compound	system	theory	remark	result
amorphous Ga-Zn-O with Ga:Zn = 1:5	Ga atom (bonded to 4 O; 2.66 Å from the defect) at an O vacancy holding two H (charge 0; as two H on metals; the missing O was bonded to 1 Ga and 3 Zn; nearest metals Zn at 1.6 Å, Ga at 2.0 Å, Zn at 2.2 Å, Zn at 2.3 Å and Ga at 3.3 Å)	r2SCAN	such values missed their lab check; a learned potential made the glass	⁷¹Ga quadrupolar coupling constant C_Q 14.8 MHz; EFG tensor asymmetry 0.23
In-Ga-Zn oxide (amorphous, 1:1:4 metal atomic ratio)	Ga atom (bonded to 4 O; 3.96 Å from the defect) at an O vacancy with one H 3.0 Å away (charge -1; as H on metal; the missing O was bonded to 1 In and 2 Zn; the metals nearest to the vacant site are In at 1.5 Å, Zn at 1.7 Å, Zn at 2.6 Å, Ga at 3.1 Å and Zn at 3.1 Å)	HSE06 on r2SCAN geometries	such values missed their lab check; a learned potential made the glass; metals trap two of the electrons, and in HSE06 such forms are almost never as stable as charge +1	⁷¹Ga quadrupolar coupling constant C_Q 21.9 MHz
amorphous In-Ga-O with In:Ga = 1:2	Ga atom (bonded to 4 O at 1.82 to 1.89 Å), defect-free, quenched sample 3	HSE06 on r2SCAN geometries	such values missed their lab check; a learned potential made the glass	⁷¹Ga quadrupolar coupling constant C_Q 20.7 MHz
amorphous In-Ga oxide (In:Ga = 1:5)	Ga atom (bonded to 5 O; to 4 O without the defect; 2.77 Å from the defect) at interstitial H (charge -1; as a hydroxyl; nearest metals Ga at 2.4 Å, Ga at 2.7 Å, In at 2.7 Å, Ga at 2.8 Å and In at 3.2 Å)	LAK on r2SCAN geometries	such values missed their lab check; a learned potential made the glass; it may ionize in a larger cell; metals trap two of the electrons, and in HSE06 such forms are almost never as stable as charge +1	⁷¹Ga quadrupolar coupling constant C_Q -21.5 MHz
In-Ga-Zn oxide (amorphous, 3:2:1 metal atomic ratio)	Ga atom (bonded to 5 O at 1.82 to 2.05 Å), defect-free, quenched sample 7	HSE06 on r2SCAN geometries	such values missed their lab check; a learned potential made the glass	⁷¹Ga quadrupolar coupling constant C_Q 11.3 MHz
amorphous Ga-Zn-O with Ga:Zn = 1:2	Ga atom (bonded to 4 O; 3.79 Å from the defect) at interstitial H (charge +1; as a hydroxyl; nearest metals Zn at 2.3 Å, Zn at 2.4 Å, Ga at 2.5 Å, Zn at 2.8 Å and Zn at 3.0 Å)	r2SCAN	such values missed their lab check; a learned potential made the glass	⁷¹Ga quadrupolar coupling constant C_Q 22.8 MHz; EFG tensor asymmetry 0.36
amorphous-phase InGaZnO$_{4}$	Ga atom (bonded to 3 O and 1 H; to 4 O without the defect; 1.44 Å from the defect) at an O vacancy with one H 2.4 Å away (charge -1; as H on metal; the missing O was bonded to 3 In and 1 Ga; the metals nearest to the vacant site are Ga at 1.4 Å, In at 1.9 Å, In at 2.1 Å, In at 2.5 Å and Ga at 3.4 Å)	HSE06 on r2SCAN geometries	such values missed their lab check; a learned potential made the glass; it may ionize in a larger cell; metals trap two of the electrons, and in HSE06 such forms are almost never as stable as charge +1	⁷¹Ga quadrupolar coupling constant C_Q 8.3 MHz
amorphous Ga-Zn oxide (Ga:Zn = 5:1)	Ga atom (bonded to 4 O at 1.82 to 1.86 Å) (the 2nd highest in coupling of 3 such), defect-free, quenched sample 3	HSE06 on r2SCAN geometries	such values missed their lab check; a learned potential made the glass; the sign means little, as η is near 1	⁷¹Ga quadrupolar coupling constant C_Q 15.1 MHz
In-Ga-Zn oxide (amorphous, 1:3:2 metal atomic ratio)	Ga atom (bonded to 4 O; 3.55 Å from the defect) at interstitial H (charge -1; as a hydroxyl; nearest metals Zn at 2.4 Å, Zn at 2.4 Å, Zn at 2.4 Å, Ga at 2.6 Å and In at 2.7 Å)	HSE06 on r2SCAN geometries	such values missed their lab check; a learned potential made the glass; metals trap two of the electrons, and in HSE06 such forms are almost never as stable as charge +1; includes a lasting rearrangement of the glass	⁷¹Ga quadrupolar coupling constant C_Q -21.9 MHz
amorphous Ga-Zn-O with Ga:Zn = 1:1	Ga atom (bonded to 4 O; 3.97 Å from the defect) at interstitial H (charge -1; as a hydroxyl; nearest metals Zn at 2.2 Å, Ga at 2.5 Å, Zn at 2.5 Å, Zn at 2.7 Å and Ga at 3.0 Å)	HSE06 on r2SCAN geometries	such values missed their lab check; a learned potential made the glass; metals trap two of the electrons; the sign means little, as η is near 1	⁷¹Ga quadrupolar coupling constant C_Q -17.4 MHz
amorphous Ga-Zn-O with Ga:Zn = 2:1	Ga atom (neighbours O at 1.79, 1.84, 1.86 and 1.92 Å; nearest metal Ga at 2.86 Å; 3.55 Å from the defect) at an O vacancy (charge +2; the missing O was bonded to 3 Ga; nearest metals Ga at 2.0 Å, Ga at 2.5 Å, Ga at 3.1 Å, Ga at 3.5 Å and Ga at 3.5 Å)	r2SCAN	such values missed their lab check; a learned potential made the glass; the sign means little, as η is near 1	⁷¹Ga quadrupolar coupling constant C_Q -21.0 MHz; EFG tensor asymmetry 0.95
amorphous In-Ga-O with In:Ga = 2:1	Ga atom (bonded to 5 O; 3.84 Å from the defect) at an O vacancy (charge +2; the missing O was bonded to 2 In and 2 Ga; nearest metals In at 1.8 Å, Ga at 2.1 Å, In at 2.2 Å, Ga at 2.6 Å and Ga at 3.4 Å)	LAK on r2SCAN geometries	such values missed their lab check; a learned potential made the glass; includes a lasting rearrangement of the glass	⁷¹Ga quadrupolar coupling constant C_Q -16.4 MHz
amorphous In-Ga-Zn oxide (In:Ga:Zn = 2:3:1)	Ga atom (bonded to 5 O; 3.76 Å from the defect) at an O vacancy holding one H (charge -1; as H on metal; the missing O was bonded to 1 In, 2 Ga and 1 Zn; nearest metals Zn at 1.6 Å, Ga at 2.0 Å, Ga at 2.1 Å, In at 2.5 Å and Ga at 2.9 Å)	r2SCAN	such values missed their lab check; a learned potential made the glass; it may ionize in a larger cell; metals trap two of the electrons, and in HSE06 such forms are almost never as stable as charge +1	⁷¹Ga quadrupolar coupling constant C_Q -23.0 MHz; EFG tensor asymmetry 0.72
amorphous In-Ga-O with In:Ga = 1:1	Ga atom (bonded to 4 O at 1.79 to 1.89 Å) (the lower in coupling of 2 such), defect-free, quenched sample 5	r2SCAN	such values missed their lab check; a learned potential made the glass	⁷¹Ga quadrupolar coupling constant C_Q -20.7 MHz; EFG tensor asymmetry 0.56
amorphous In-Ga-Zn oxide (In:Ga:Zn = 1:3:6)	Ga atom (with a share of the trapped electrons; neighbours O at 1.85, 1.86 and 1.93 Å; nearest metal Ga at 2.37 Å; 2.02 Å from the defect) at an O vacancy (charge 0; the missing O was bonded to 2 Ga and 1 Zn; nearest metals Ga at 1.0 Å, Ga at 2.0 Å, Zn at 2.4 Å, Zn at 3.1 Å and Zn at 3.6 Å)	LAK on r2SCAN geometries	such values missed their lab check; a learned potential made the glass	⁷¹Ga quadrupolar coupling constant C_Q -22.7 MHz; EFG tensor asymmetry 0.81
amorphous-phase Ga$_{2}$O$_{3}$	Ga atom (bonded to 4 O; to 5 O without the defect; 2.14 Å from the defect) at an O vacancy (charge +2; the missing O was bonded to 3 Ga; nearest metals Ga at 2.1 Å, Ga at 2.1 Å, Ga at 2.2 Å, Ga at 3.1 Å and Ga at 3.1 Å)	HSE06 on r2SCAN geometries	such values missed their lab check; a learned potential made the glass	⁷¹Ga quadrupolar coupling constant C_Q 18.7 MHz
In-Ga-Zn oxide (amorphous, 1:1:2 metal atomic ratio)	Ga atom (bonded to 4 O; 3.77 Å from the defect) at an O vacancy with one H 2.2 Å away (charge -1; as H on metal; the missing O was bonded to 2 Ga and 1 Zn; the metals nearest to the vacant site are Ga at 1.6 Å, Zn at 1.7 Å, Ga at 2.7 Å, Zn at 3.1 Å and Zn at 3.2 Å)	LAK on r2SCAN geometries	such values missed their lab check; a learned potential made the glass; metals trap two of the electrons, and in HSE06 such forms are almost never as stable as charge +1; includes a lasting rearrangement of the glass	⁷¹Ga quadrupolar coupling constant C_Q 29.5 MHz
In-Ga-Zn oxide (amorphous, 1:4:1 metal atomic ratio)	Ga atom (bonded to 4 O; 2.75 Å from the defect) at interstitial H (charge -1; as a hydroxyl; nearest metals Ga at 2.2 Å, Ga at 2.7 Å, Ga at 2.7 Å, Ga at 2.8 Å and In at 3.0 Å)	LAK on r2SCAN geometries	such values missed their lab check; a learned potential made the glass; metals trap two of the electrons, and in HSE06 such forms are almost never as stable as charge +1; includes a lasting rearrangement of the glass	⁷¹Ga quadrupolar coupling constant C_Q -16.9 MHz
In-Ga-Zn oxide (amorphous, 2:1:2 metal atomic ratio)	Ga atom (bonded to 4 O; 3.29 Å from the defect) at an O vacancy (charge +2; the missing O was bonded to 1 In, 1 Ga and 1 Zn; nearest metals Ga at 1.9 Å, Zn at 2.0 Å, In at 2.6 Å, Ga at 3.3 Å and Ga at 3.3 Å)	LAK on r2SCAN geometries	such values missed their lab check; a learned potential made the glass; includes a lasting rearrangement of the glass	⁷¹Ga quadrupolar coupling constant C_Q 17.1 MHz
In-Ga-Zn oxide (amorphous, 1:2:1 metal atomic ratio)	Ga atom (bonded to 4 O; 3.18 Å from the defect) at an O vacancy (charge 0; the missing O was bonded to 2 Ga and 2 Zn; nearest metals Ga at 1.3 Å, Zn at 1.8 Å, Zn at 2.0 Å, Ga at 2.4 Å and Ga at 3.2 Å)	r2SCAN	such values missed their lab check; a learned potential made the glass; includes a lasting rearrangement of the glass	⁷¹Ga quadrupolar coupling constant C_Q 11.1 MHz; EFG tensor asymmetry 0.15
amorphous In-Ga-Zn oxide (In:Ga:Zn = 4:1:1)	Ga atom (bonded to 4 O; 3.45 Å from the defect) at an O vacancy holding one H (charge -1; as H on metal; the missing O was bonded to 2 In, 1 Ga and 1 Zn; nearest metals Zn at 2.0 Å, In at 2.2 Å, In at 2.3 Å, Ga at 2.5 Å and Ga at 3.3 Å)	r2SCAN	such values missed their lab check; a learned potential made the glass; it may ionize in a larger cell; metals trap two of the electrons, and in HSE06 such forms are almost never as stable as charge +1	⁷¹Ga quadrupolar coupling constant C_Q 13.8 MHz; EFG tensor asymmetry 0.52
amorphous In-Ga-O with In:Ga = 3:1	Ga atom (neighbours O at 1.89, 1.90, 1.92, 2.10 and 2.19 Å; H at 1.88 Å; nearest metal Ga at 3.03 Å; 1.88 Å from the defect) at an O vacancy holding one H (charge -1; as H on metal; the missing O was bonded to 3 In and 1 Ga; nearest metals In at 1.9 Å, In at 2.0 Å, Ga at 2.1 Å, In at 2.7 Å and Ga at 3.7 Å)	r2SCAN	such values missed their lab check; a learned potential made the glass; it may ionize in a larger cell; metals trap two of the electrons, and in HSE06 such forms are almost never as stable as charge +1	⁷¹Ga quadrupolar coupling constant C_Q 13.5 MHz; EFG tensor asymmetry 0.71